{"compound": "TiPtGe", "space_group": "P-6m2", "method": "AM05", "formation energy [eV per atom]": -0.82}
{"compound": "lithium orthoantimonate", "space_group": "P-43n, No. 218", "method": "GGA-PBEsol", "shear modulus (Hill average) [GPa]": 20.87, "Young's modulus (Hill average) [GPa]": 56.16, "elastic constant C11 [GPa]": 128.5, "elastic constant C12 [GPa]": 26.63, "elastic constant C44 [GPa]": 10.33, "highest zone-centre vibration of the computed cell [cm⁻¹]": 716.0}
{"compound": "Y2ZnAl", "space_group": "Amm2, No. 38", "method": "r²SCAN-L", "remark": "doubtful: it includes the strain energy of another functional's geometry", "formation energy [eV per atom]": -0.40}
{"compound": "TaNi5", "space_group": "Cmmm", "system": "-1.5% biaxial strain in the (001) plane", "method": "EAM (force field)", "remark": "without LO-TO splitting", "highest zone-center phonon frequency [cm⁻¹]": 305}
{"compound": "Cs2Li4Br3Cl3", "space_group": "I222, No. 23", "method": "r²SCAN", "remark": "doubtful", "hole mass (harmonic mean over directions) [m_e]": 3.387}
{"compound": "Ca2SnO4", "space_group": "Imma", "method": "r²SCAN", "remark": "without LO-TO splitting", "highest zone-center phonon frequency [cm⁻¹]": 610}
{"compound": "Sr2CdAsSb", "space_group": "Cmc21, No. 36", "method": "DD-RSH-CAM", "calculated smallest direct gap [eV]": 1.042}
{"compound": "Ag2SnGeBr6", "space_group": "R3", "method": "HSE", "calculated smallest direct gap [eV]": 3.664}
{"compound": "Zr4AlC2P", "space_group": "P-6m2", "method": "GGA-PBEsol", "formation energy [eV per atom]": -0.94}
{"compound": "Ta3Mo4", "space_group": "R-3m, No. 166", "method": "GGA-PBEsol", "bulk modulus [GPa]": 252}
{"compound": "In3NbTe2", "space_group": "I4/mmm, No. 139", "method": "MACE-MPA-0 (machine-learned potential)", "remark": "doubtful: it relaxed to a cell whose proportions differ from the given one's by over 8%", "bulk modulus [GPa]": 39}
{"compound": "Sc4P3S", "space_group": "Cmmm, No. 65", "method": "MACE-MPA-0 (machine-learned potential)", "shear modulus (Hill average) [GPa]": 71.95, "Young's modulus (Hill average) [GPa]": 171.9, "Poisson's ratio (Hill average)": 0.195, "longitudinal speed of sound in a polycrystal [km/s]": 7.443, "transverse speed of sound in a polycrystal [km/s]": 4.583, "elastic Debye temperature [K]": 569.5}
{"compound": "Au2AgCu", "space_group": "P4/mmm, No. 123", "method": "r²SCAN", "density [g/cm³]": 14.72, "mean distance to the nearest neighbour [Å]": 2.727, "lattice constant a [Å]": 2.924, "lattice constant c [Å]": 7.459, "mean distance from the Cu site to its 12 nearest neighbours [Å]": 2.752}
{"compound": "Au3NbTe4", "space_group": "P-43m", "method": "r²SCAN", "remark": "doubtful", "mean electron effective mass [electron masses]": 1.14}
{"compound": "Sc2AlN3", "space_group": "I4/mmm, No. 139", "method": "GGA-PBEsol", "remark": "without LO-TO splitting", "highest zone-center phonon frequency [cm⁻¹]": 709}
{"compound": "AuSCl", "space_group": "P-1, No. 2", "method": "optB86b-vdW", "volume [Å³ per atom]": 23.7}